At the DFT (PBEsol) level, germanium on the gallium site (GeGa) (site 1 of 2) in AlFe2Ga in Pm-3m (1 in 8) shows a substitutional energy of -0.2 eV. According to DFT (PBEsol), calcium on the lanthanum site (CaLa) (next to 8 Ge and 4 Pt) in Ge3La2Pt in Pmm2 (1 in 8) has a substitutional energy of 0.8 eV.